Simulation summary

orthorhombic Mn2ZrWO8 (010) surface (Cmmm), 3.5 Å film
functional: PBEsol+SOC
remark: not the ground state
calculated band-gap energy: 1.1 eV